r²SCAN gives the I2 stacking fault on (0001) in osmium (Os) (P63/mmc, hexagonal) (ε_⊥ = +3% (tension positive), energies as enthalpies at the resulting constant normal stress) (remark: rough) a normal displacement across the fault (positive for expansion) of 0.09 Å.

HSE06//r²SCAN+rVV10 predicts that the reaction HCl(g) → HCl(surface, split or whole) on initially bare C-type (bixbyite) In2O3(111) after HCl adsorption to a surface coverage of 1.7 per square nanometer (surface area of 1.78 nm² per cell) (remark: not checked against measurements) has an average reaction energy from zero to this coverage of -2.33 eV and an average reaction energy from 0.6 per nm² to this coverage of -2.26 eV.

DD-PBE0 predicts that one N atom replacing one O atom in amorphous In-Ga oxide (In:Ga atomic ratio 1:5) (on a threefold-coordinated O site with Ga (1.87, 1.94 Å) and In (2.16 Å) neighbors in the pristine host) (remark: a learned potential made the glass; not checked against measurements, and a related check on crystals missed; a single hole may be bound too weakly; one site in one model; includes a lasting rearrangement of the glass) has a (+1/0) charge transition level below the CBM of 1.72 eV and a (+1/0) charge transition level above the VBM of 2.60 eV.

HSE06 (partly with r²SCAN force constants) + T-matrix and Boltzmann transport predicts that Bi at a substitutional site (BiC) in cubic diamond (carbon) (q = +1, defect density 1×10²⁰ cm⁻³, without phonon-carrier scattering) (remark: the same calculation in r2SCAN missed its lab check on dopants that give free carriers; from a small supercell, whose images affect the defect strongly) has a decrease in the lattice contribution to the thermal conductivity at 300 K of 83 % and an additional thermal resistivity at 300 K of 1.9 m K/kW.

a mean-field microkinetic model on optB88-vdW//rev-vdW-DF2 (worse than guessing on published processes) gives thermal ALD of TaN on N-terminated ε-TaN(10-11) from TaCl5, then (CH3)3CNH2 (doses: 10 Pa for 2 s then 100 Pa for 10 s, with 5 s purges) (remark: this model missed its lab check; the model lacks some of a nitride's states, so a lack of growth may be false; no growth of TaN, with solid C favoured; that may be false, as this functional puts deposition too far uphill) a net growth per cycle (GPC) of N at 200 °C of 0.00 atoms/nm², a net growth per cycle (GPC) of Ta at 200 °C of 0.00 atoms/nm², a net growth per cycle (GPC) of N at 300 °C of 0.00 atoms/nm² and a net growth per cycle (GPC) of Ta at 300 °C of 0.00 atoms/nm².

DFT-LDA predicts that polar orthorhombic (Pca21) ZrO2 with Lu on 12.5% of the cation sites and Nb on 12.5% of the cation sites (stress-free, one quasi-random Zr24Lu4Nb4O64 cell, uniform polarization reversal with the polar and spacer layers swapping roles) (remark: not checked against measurements) has an E_reversed − E_initial (dopants fixed in place) of -3.0 meV per formula unit and a half the switched polarization along c of 56.8 μC/cm2.

r²SCAN + one-dimensional multiphonon theory with HSE06 coupling gives a Pt-for-Si substitution (PtSi) in β-silicon nitride (P63/m, hexagonal) (net magnetization 0 μB (q = -2), 1 μB (q = -3)) (remark: the spin is unsure; one vibration describes it poorly; the repulsion is overstated; depends on where the coupling is taken; such values missed their lab check badly, and real capture can be far faster) an electron capture cross-section σ_n at 300 K via direct multiphonon emission, defect charge q = -2 before capture of 3.2e-22 cm².

PBEsol ΔSCF on r²SCAN+rVV10 geometries gives an O atom (in C3H7O2Si; bonded to C and Si) of the adsorbed product of the step O-SiMe2(NMe2)* + HCOOH → O-SiMe2(O2CH)* + HNMe2 (earlier: SiMe2(NMe2)2 binds at O-H and loses NMe2 as HNMe2) on (101) surface of α-cristobalite SiO2 with a single-silanol density of 4.9 nm⁻² (adsorbed at a surface density of 0.61 × 10¹⁴ per cm²) (remark: not checked against measurements; the product may have lower forms) an O 1s core-level shift with respect to C-bound O in gaseous HCOOH of 0.60 eV.